r²SCAN run on tetragonal strontium titanate (I4/mcm, #140), Hg atom occupying a Ti lattice site, spin magnetic moments of 1 and 0 μB in charge states -1 and -2, respectively (remark: one charge is never the lowest (negative U); the carrier changes its orbital on the way; depends on the cell's size; may include a distortion of the host itself; from an extrapolated curve; such barriers missed their lab check, and real ones can be far lower) finished: classical hole-capture energy barrier from the crossing of the configuration-coordinate curves, initial charge -2 = 0.02 eV
HSE run on gallium nitride, Fe interstitial, spin magnetic moments of 4 and 3 μB in charge states +2 and +1, respectively (remark: from an extrapolated curve; such barriers missed their lab check, and real ones can be far lower) finished: classical hole-capture energy barrier from the crossing of the configuration-coordinate curves, initial charge +1 = 0.68 eV
HISS run on anatase titanium dioxide, Cr atom occupying a Ti lattice site, spin magnetic moments of 2 and 3 μB in charge states 0 and -1, respectively (remark: the carrier changes its orbital on the way; the host also self-traps holes; from an extrapolated curve; such barriers missed their lab check, and real ones can be far lower) finished: classical hole-capture energy barrier from the crossing of the configuration-coordinate curves, initial charge -1 = 0.15 eV
r²SCAN run on β-silicon nitride, Al atom occupying a Si lattice site adjacent to a C atom occupying a Si lattice site, spin magnetic moments of 2 and 1 μB in charge states +1 and 0, respectively (remark: the same atoms are lower as another defect; one charge would lose its carrier to a band; from an extrapolated curve; such barriers missed their lab check, and real ones can be far lower) finished: classical hole-capture energy barrier from the crossing of the configuration-coordinate curves, initial charge 0 = 0.35 eV, ΔEb for h⁺ capture (Marcus), initial charge state 0 = 0.36 eV
HISS run on corundum (alumina), Au atom occupying an Al lattice site, spin magnetic moments of 0 and 1 μB in charge states +2 and +1, respectively (remark: such barriers missed their lab check, and real ones can be far lower) finished: classical hole-capture energy barrier from the crossing of the configuration-coordinate curves, initial charge +1 = 0.15 eV, ΔEb for h⁺ capture (Marcus), initial charge state +1 = 0.10 eV
HISS run on germanium, substitutional C dopant adjacent to a substitutional P dopant, spin magnetic moments of 1 and 0 μB in charge states 0 and -1, respectively (remark: the pair isn't bound at some charges; such barriers missed their lab check, and real ones can be far lower) finished: classical activation energy for electron capture at charge 0, from the CC diagram = 0.00 eV, ΔEb for e⁻ capture (Marcus), initial charge state 0 = 0.00 eV, ΔEb for h⁺ capture (Marcus), initial charge state -1 = 0.69 eV
HSE run on wurtzite AlN (P63mc), Si on Al's site next to a vacancy of N, net spin 1 μB at charge +3 and 0 μB at charge +2, in a metastable form at charge +3 (remark: one charge is never the lowest (negative U); the pair isn't bound at some charges; such barriers missed their lab check, and real ones can be far lower) finished: classical hole-capture energy barrier from the crossing of the configuration-coordinate curves, initial charge +2 = 0.12 eV, ΔEb for h⁺ capture (Marcus), initial charge state +2 = 0.11 eV
DD-r2SCAN run on CuAu-I ordered In0.5Ga0.5As (P-4m2, #115), Pd atom occupying a Ga lattice site, spin magnetic moments of 1 and 0 μB in charge states 0 and -1, respectively (remark: such barriers missed their lab check, and real ones can be far lower) finished: classical activation energy for electron capture at charge 0, from the CC diagram = 0.03 eV, ΔEb for e⁻ capture (Marcus), initial charge state 0 = 0.01 eV, ΔEb for h⁺ capture (Marcus), initial charge state -1 = 0.18 eV
HISS run on rhombohedral LaAlO3 (R-3c), vacancy of Al, net spin 2 μB at charge +1 and 1 μB at charge 0, in a metastable form at charge 0 (remark: the same atoms are lower as another defect; the carrier changes its orbital on the way; from an extrapolated curve; such barriers missed their lab check, and real ones can be far lower) finished: classical activation energy for electron capture at charge +1, from the CC diagram = 1.63 eV, classical hole-capture energy barrier from the crossing of the configuration-coordinate curves, initial charge 0 = 0.01 eV
DD-r2SCAN run on monoclinic hafnium oxide, Nb atom occupying a Hf lattice site adjacent to a Si atom occupying a Hf lattice site, spin magnetic moments of 1 and 0 μB in charge states +2 and +1, respectively (remark: the same atoms are lower as another defect; the host also self-traps holes; from an extrapolated curve; such barriers missed their lab check, and real ones can be far lower) finished: classical hole-capture energy barrier from the crossing of the configuration-coordinate curves, initial charge +1 = 0.02 eV, ΔEb for h⁺ capture (Marcus), initial charge state +1 = 0.04 eV
r²SCAN run on cubic Y2O3 (Ia-3), N on O's site, net spin 2 μB at charge +3 and 1 μB at charge +2 (remark: it has rearranged away from the named sites; one charge is never the lowest (negative U); such barriers missed their lab check, and real ones can be far lower) finished: classical activation energy for electron capture at charge +3, from the CC diagram = 2.39 eV
DD-r2SCAN run on carbon (Fd-3m, #227), substitutional B dopant adjacent to a H interstitial, spin magnetic moments of 1 and 0 μB in charge states -1 and -2, respectively (remark: the pair isn't bound at some charges; such barriers missed their lab check, and real ones can be far lower) finished: classical activation energy for electron capture at charge -1, from the CC diagram = 0.06 eV, ΔEb for e⁻ capture (Marcus), initial charge state -1 = 0.07 eV